* Mn3PSe8 (space group R-3m), at T = 300 K: r²SCAN+rVV10 v_median of heat carriers along the axis of smallest κ 1.3 km/s, median lifetime of heat-carrying phonons along the direction of lowest thermal conductivity 66 ps
* BaGd2S4 (space group Pnma), at T = 600 K: r²SCAN+rVV10 third-order anharmonic force in classically sampled thermal configurations as a percent of the harmonic force 25, 4ph percentage of the scattering rate of heat-carrying modes 8, percentage contribution of tunneling to thermal conductivity 13
* sulvanite Cu3VS4 (space group P-43m): r²SCAN + spin-orbit coupling (remark: The undoped crystal's own electrons and holes change the coefficient by 10 μV/K or more up to 10¹⁸ per cm³ at 900 K, and the second set's often at heavier doping and lower temperature too. Those values hang on the gap, and on giving electrons and holes the same relaxation time. r2SCAN usually makes a gap too narrow. HSE06 gives these bands a gap of 2.01 eV) intrinsic Seebeck coefficient at 600 K 601 uV/K, intrinsic Seebeck coefficient at 900 K 495 uV/K
* β-GeS2 (space group P21/c), electrons: r²SCAN + spin-orbit coupling thermoelectric power (TEP) at 900 K with doping of 1e+18 per cubic centimetre -654 uV/K, thermoelectric power (TEP) at 900 K with doping of 1e+19 per cubic centimetre -456 uV/K, thermoelectric power (TEP) at 900 K with doping of 1e+20 per cubic centimetre -259 uV/K, thermoelectric power (TEP) at 900 K with doping of 1e+21 per cubic centimetre -82 uV/K
* Cu2BeSiSe4 (space group I-42m), at T = 600 K: r2SCAN a-axis lattice thermal conductivity 3.9 W/mK, phonon thermal conductivity along b 3.9 W/mK, κ_lat (c axis) 3.0 W/mK
* HgZnSe2 (space group P-4m2), at 300 K: r²SCAN+rVV10 median mean free path of heat carriers 8.8 nm, median speed of heat-carrying phonons 1.7 km/s, median lifetime of the phonons responsible for heat conduction 4.3 ps
* Dy2O2S (space group P-3m1): r2SCAN electronic part of the relative permittivity (ε_el) 4.78, phonon contribution to the static permittivity 8.20, real part of the refractive index 2.19, birefringence δ 0.009, reflectance in the transparent region below the gap 0.138, α_el 10.9 Å³ per formula unit
* Ba2Ca(BO3)2 (space group C2/m): r2SCAN rms displacement of Ba along the a axis at 298 K 0.077 Å, RMS atomic displacement (Ba, b axis, 298 K) 0.085 Å, r.m.s. amplitude of thermal vibration of Ba along the c-axis at T = 298 K 0.106 Å, rms displacement of Ca along the a axis at 298 K 0.077 Å, RMS atomic displacement (Ca, b axis, 298 K) 0.075 Å, r.m.s. amplitude of thermal vibration of Ca along the c-axis at T = 298 K 0.085 Å